Computed values

Mg2SnSiAs4 in I-42m by HSE06 -> calculated minimum direct band gap 0.803 eV
InGa3Al2N6 in C222, -3% biaxial strain in the (001) plane by r2SCAN -> calculated minimum direct band gap 2.309 eV
InSe in I4/mmm, -3% biaxial strain in the (110) plane by HSE06 (remark: doubtful) -> calculated minimum direct band gap 1.694 eV [expt.: unstrained InSe (layered): smallest direct gap = 1.42 eV (optical)]
Cd5S4Se in R3m, +1% biaxial strain in the (0001) plane by PBEsol -> calculated minimum direct band gap 0.670 eV
HfSn2PtSe8 in P3m1 by HSE06 -> calculated minimum direct band gap 1.642 eV
AgAlSnSe4 in I-4 by HSE03 -> calculated minimum direct band gap 1.982 eV
RaO in P6_3/mmc by DD-r2SCANH -> calculated minimum direct band gap 4.160 eV, median of the energy distribution of optical transitions 9.761 eV
RbMgCuTe2 in I-4m2, +3% uniaxial strain along [110], other dimensions held by OFR2 -> calculated minimum direct band gap 1.855 eV